First-principles data

Formula  Symmetry  System  Method  Remark  Result
orthorhombic MnFe4Pt3Ni4  Pmmm  -  optB86b-vdW  -  total magnetic moment per atom 1.52 μB per atom
trigonal Si2Se3  P-31m  fixed Si2Te3 cell  LDA  -  density of states within about 0.2 eV of the Fermi energy 0.558 states/eV per atom
triclinic La4Y2Ge3Se3  P-1  -  HSE  doubtful: it includes the strain energy of another functional's geometry  E − E(C2/m ordering) 0.218 meV per atom
NiAu2  I4/mmm  -  PBEsol+DMFT  -  largest long-lived d-shell local moment in the paramagnetic state 0.400 Bohr magnetons; maximum equal-time d-shell moment 1.008 Bohr magnetons; quasiparticle mass enhancement 1/Z 2.255